## uncovered AlN(10-10) surface, reaction Ti(NMe2)4 → Ti(NMe2)3* + NMe2* (dissociative adsorption), 0.93 nm² cell
ωB97M-V//r2SCAN+rVV10 results
remark: not checked against measurements
E_ads of the unreacted molecule (negative = bound): -5.00 eV
overall reaction energy, from the separated reactants to the product: -5.08 eV

## H-terminated Si0.5Ge0.5(100)-(2×1) with one H per dimer atom, etch step (*GeH)(*Si)2SiH + HCl(g) → (*Si)2SiHCl + *GeH2 (HCl breaking the Si-Ge dimer bond), at the Si that starts bonded to H at 1.49, Si at 2.35, Si at 2.36 and Ge at 2.46 Å, whose 2.46 Å bond breaks, 1.22 nm² cell
HSE06-D3(BJ)//r2SCAN+rVV10 results
remark: not checked against measurements; one random arrangement of the alloy
adsorption energy ΔE_ads of the unreacted species (more negative = more strongly bound): -0.19 eV
energy of the product state with respect to the non-interacting reactants: -0.88 eV

## amorphous GaZnO_x (Ga/Zn = 5/1), O atom (bonded to 2 Ga and 1 Zn; 1.60 Å from the defect) at interstitial H (charge +1; as a hydroxyl; nearest metals Ga at 2.4 Å, Ga at 2.5 Å, Ga at 2.5 Å, Zn at 3.0 Å and Ga at 3.1 Å)
LAK on r2SCAN geometries results
remark: such values missed their lab check; a learned potential made the glass
electric quadrupole coupling constant C_Q of the O-17 nucleus: 2.38 MHz

## initially bare MgO(100), then modified (O replaced by 2 F: 8.5 per nm²), recoil ejection of MgF from the surface, kick along the outward normal to the group MgF as a whole with ligands that it shared with its neighbours, which has 3 Mg-F, 1 Mg-O and 1 F-Mg bonds to the surface and whose Mg is outermost, 1.41 nm² cell at 0 K, one trajectory after a recoil of 9.7 eV
r2SCAN molecular dynamics results
polar emission angle of MgF2 on clearing the surface: 67 degrees
surface-parallel component of the MgF2 translational energy at escape: 0.90 eV
kinetic energy of MgF2 in its center-of-mass frame as it clears the surface: 1.52 eV
substrate kinetic energy as MgF2 escapes from the surface: 1.02 eV
maximum displacement magnitude among slab atoms when the MgF2 has just cleared the surface: 0.54 angstrom

## m-O2Zr, Nb_Zr–Ga_Zr complex, charge -1, spin 1/2, about C1 symmetry, nucleus: Nb with 7 O at 1.99 to 2.28 Å, part of the defect and with the most spin
r2SCAN on HSE06 geometries results
remark: transition-metal guests' couplings missed their lab check; much of the isotropic part may be the PAW potential's error; the PAW potential put a test molecule's isotropic part far off; the orbital term is left out, and may be large; in a test radical the isotropic part was over 25% off the all-electron value
A_iso(⁹³Nb): -254 MHz

## addition reaction VOCl3 + BCl3 → V(BCl2O)Cl4 in the gas phase
PW6B95-D3(BJ)//ωB97X-D3(BJ) results
remark: not checked against measurements
enthalpy of reaction at 298 K: 28.3 kJ mol⁻¹

## bare rutile GeO2(110), etch step *GeCl2 + HCl(g) → *GeCl2-Cl + H (on 1 O) (HCl splitting its H-Cl bond; once the site has reacted with 2 HCl), 1.07 nm² cell
rev-vdW-DF2//r2SCAN+rVV10 results
remark: not checked against measurements; other bonds change too; sensitive to the slab's thickness
energy of the product state with respect to the non-interacting reactants: -0.63 eV

## α-Al2O3 (#167), Zn_Al–Y_Al complex, charge 0, spin 1/2, about C1 symmetry, nucleus: Zn with 5 O at 1.90 to 2.24 Å, part of the defect, 2.42 Å from the atom with the most spin
hybrid DFT (HSE06) results
remark: the isotropic part lacks core polarization
⁶⁷Zn A-tensor principal value closest to zero: -11.1 MHz
⁶⁷Zn principal hyperfine coupling constant (intermediate in magnitude): -13.1 MHz
largest-magnitude principal value of the ⁶⁷Zn hyperfine tensor: -19.3 MHz

## monoclinic Ga2O3, Zn_Ga–N_O complex, charge +2, spin 1, on the Ga site with 4 O at a mean 1.84 Å and the O site with 3 Ga at a mean 1.91 Å, about C1 symmetry, nucleus: O with 2 Ga at 1.81 to 1.89 Å and 1 Zn at 1.86 Å, 2.96 Å from the atom with the most spin
hybrid DFT (HSE06) results
remark: the ground state is unsure
principal component of A(¹⁷O) with the smallest absolute value: -2.56 MHz
intermediate-magnitude principal value of the ¹⁷O hyperfine tensor: -2.68 MHz
largest-magnitude principal value of the ¹⁷O hyperfine tensor: -9.42 MHz
core spin-polarisation contribution to A_iso(¹⁷O): 1.58 MHz

## hydroxylated m-HfO2(-111) with 2.3 terminal OH, 2.3 bridging OH and 2.3 H2O per nm², C atom (bonded to 2 C and N) of intact adsorbed aniline, coverage 0.76 per nm²
r2SCAN+rVV10 results
internuclear distance of the carbon-carbon bond: 1.39 angstrom
interatomic distance between bonded C and N atoms: 1.42 angstrom
vertical offset Δz from the highest non-H atom of the pre-adsorption surface: 1.3 angstrom

## α-cristobalite SiO2(101) surface with 4.9 single silanol groups per nm², band of the O-H stretch of weakly hydrogen-bonded OH bonded to Hf and Si (one mode per cell) at the reacting site after the step Si-O-H* + HfCl4 → Si-O-HfCl3* + HCl (earlier: SiCl4 binds at O-H and loses Cl as HCl, then H2O replaces the grafted group's Cl with OH, releasing HCl (three times)), 1.6 nm² cell
DFT (PBEsol) results
remark: not checked against measurements; the product may have lower forms
absolute IR intensity A per cell (E-field perpendicular to the surface): 5.5 km/mol

## the gas-phase oxidative addition Ru(PF3)4 + H2 → RuH2(PF3)4
collision theory for hard spheres 5 Å across results
remark: not checked against measurements; no saddle was found, and the real rate may be far lower; may be far slower at low pressure
upper limit to log₁₀ k at 100 °C (high-pressure limit, k in cm³ molecule⁻¹ s⁻¹): -8.8
upper limit to log₁₀ k at 200 °C (high-pressure limit, k in cm³ molecule⁻¹ s⁻¹): -8.8
upper limit to log₁₀ k at 300 °C (high-pressure limit, k in cm³ molecule⁻¹ s⁻¹): -8.7
upper limit to log₁₀ k at 400 °C (high-pressure limit, k in cm³ molecule⁻¹ s⁻¹): -8.7

## H/Ge(111) at a coverage of one H on every top-layer Ge atom, etch step (*Ge)SiH2F + HCl(g) → *GeH + SiH2ClF(g) (HCl breaking the last Si-Ge back bond), 1.25 nm² cell
HSE06-D3(BJ)//r2SCAN+rVV10 with a ωB97M-V cluster correction results
remark: r2SCAN+rVV10 missed its lab check on barriers
E_act (adsorbed reactants → TS): 1.41 eV
ΔE‡ measured from the separated reactants: 1.18 eV
reverse activation energy relative to the adsorbed products: 2.07 eV
max(E_later − E_earlier) over all pairs of states on the reaction pathway, desorption included: 1.41 eV

## amorphous InZnO_x (In/Zn = 5/1), O atom (bonded to 3 In and 1 Zn; 3.75 Å from the defect) at an O vacancy holding one H (charge +1; as H on metal; the missing O was bonded to 3 In and 1 Zn; nearest metals In at 2.1 Å, In at 2.2 Å, In at 2.6 Å, Zn at 3.3 Å and In at 3.4 Å)
DFT (r2SCAN) results
remark: not checked against measurements; a learned potential made the glass; without the cell's charged background, about 0.2 eV higher per unit of positive charge; with the core hole its sign may differ
initial-state chemical shift of the O 1s binding energy from its mean in the defect-free film: -0.14 eV
ΔEB(O 1s, initial state) with respect to the same site in the defect-free cell: -0.01 eV

## polar orthorhombic (Pca21) HfO2 with Ba on 6.25% of the cation sites and compensating vacancies on 3.12% of the O sites, (111) film at -2% biaxial strain, one quasi-random Hf30Ba2O62 cell, single domain, axis 1 the long one and 3 along the polarization as counted from fluorite
DFT (LDA) results
remark: not checked against measurements
C44: 94 GPa
C55: 94 GPa
C66: 121 GPa

## formation of Ta(SiHCl2)Cl4 from TaCl5 and SiHCl via gas-phase insertion
ωB97X-D3(BJ) results
remark: an atom bridges the metal and another atom in the product
internuclear distance R(Ta-Cl) of the ruptured bond in the reaction product: 4.09 angstrom
BO_Mayer(Ta–Cl) of the broken bond in the product: 0.03
length of the newly formed Ta–Si bond in the product: 2.55 angstrom
Mayer's bond order for the new tantalum-silicon bond in the reaction product: 0.86
length of the newly formed Si–Cl bond in the product: 2.04 angstrom
Mayer's bond order for the new silicon-chlorine bond in the reaction product: 1.20

## the aqueous cleavage of the Si-O bond of Si(OH)F2-OSiH3 (a cluster model of SiO2) by F⁻, 4 further explicit waters, etchant at 1 mol/L, associative path
PBE0-D3(BJ)/SMD//B3LYP-D4 results
remark: this method missed its lab check
relative Gibbs energy of intermediate 4 (adduct, 25 °C, separated reactants taken as zero): 34.5 kJ mol⁻¹
free-energy difference at 25 °C (fifth transition state, with Si–O cleavage, minus separated reactants): 34.9 kJ mol⁻¹
relative free energy of the product complex (PC) at 25 °C, with the sum of the isolated reactants set to zero: -5.8 kJ mol⁻¹

## gas-phase dissociative ionization e⁻ + PtCp2 → PtCp + Cp⁺ + 2 e⁻
r2SCAN-D4//ωB97X-D3(BJ) results
remark: not checked against measurements
thermochemical reaction threshold ΔE(0 K): 11.45 eV

## wurtzite GaN (P63mc), As on N's site next to interstitial N, net spin 0 μB at charge +1 and 1 μB at charge 0, in a metastable form at charge +1
DD-r2SCAN results
remark: the pair isn't bound at some charges; such values missed their lab check
Franck–Condon relaxation energy in charge state +1 after a vertical transition from charge state 0: 0.46 eV
Huang–Rhys S of the final charge state +1 after a vertical transition at the geometry of charge state 0: 8.9
accepting-mode phonon energy ħΩ for charge state +1, along the +1/0 configuration coordinate: 44 meV
Franck–Condon relaxation energy in charge state 0 after a vertical transition from charge state +1: 0.49 eV
Huang–Rhys S of the final charge state 0 after a vertical transition at the geometry of charge state +1: 9.2
accepting-mode phonon energy ħΩ for charge state 0, along the +1/0 configuration coordinate: 46 meV

## β-Si3N4(0001) carrying 6.0 nm⁻² NH2 and 6.0 nm⁻² NH, NH2-to-Cl exchanged at 6.0 nm⁻², one impact of a neutral 25 eV Ar atom, incident along the normal, aimed at a point 0.1 Å from the highest Si atom, on a line that passes 1.00 Å from Cl 1.7 Å above the top and 0.10 Å from Si 0.1 Å below the top, slab at 0 K
r2SCAN molecular dynamics results
remark: one trajectory, not a mean
kinetic energy of the remaining atoms at the end of the simulation (442 fs): 3.42 eV
end-of-run PE gain (after 442 fs): 3.88 eV
heat carried away to the surrounding material via damping during the entire 442 fs simulation: 14.90 eV

## In-Ga-Zn oxide (amorphous, 1:2:1 metal atomic ratio), O atom (neighbours Ga at 1.93 Å (which has 4 O), Ga at 1.93 Å (4 O), Zn at 1.99 Å (4 O), Zn at 2.20 Å (4 O); 2.36 Å from the defect) at an O vacancy (charge +2; the missing O was bonded to 1 In, 2 Ga and 1 Zn; nearest metals In at 2.2 Å, Ga at 2.3 Å, Ga at 2.3 Å, Zn at 2.4 Å and Ga at 3.2 Å)
HSE06 on r2SCAN geometries results
remark: such values missed their lab check; a learned potential made the glass; includes a lasting rearrangement of the glass; the sign means little, as η is near 1
electric quadrupole coupling constant C_Q of the O-17 nucleus: 2.24 MHz
η (EFG): 0.88

## BN (#216), C_N–C_B complex, charge +1, spin 1/2, about Cs symmetry, nucleus: C with 1 C at 1.50 Å and 3 B at 1.59 to 1.72 Å, part of the defect and with the most spin
PBEsol on HSE06 geometries results
isotropic HFCC for ¹³C: 8.77 MHz
anisotropic ¹³C HFC A_aniso (A∥ = A_iso + 2A_aniso): 22.5 MHz
spin density integrated over the atom's Voronoi cell: 0.191 electrons

## volume diffusion of platinum in ruthenium
RPBE results
remark: the same calculation in r2SCAN missed its lab check
relative energy of substitutional Pt, referenced to the most stable Pt state there: 0.00 eV
energy of the Pt–vacancy complex on Ru sites above the most stable Pt configuration there: 2.45 eV

## (2×1)-O phase on Mo(110), with half a monolayer of O in threefold hollow sites, one impact of a neutral 15 eV Ar atom, incident along the normal, aimed at a point 0.1 Å from the middle of the widest gap between the top atoms, on a line that passes 1.57 Å from Mo 0.1 Å below the top and 1.60 Å from Mo 0.1 Å below the top, slab at 0 K, at the moment of the greatest force on the projectile
PBEsol on r2SCAN geometries results
remark: not checked against measurements; one trajectory, not a mean
potential energy relative to the slab at rest and the projectile at infinity: 9.43 eV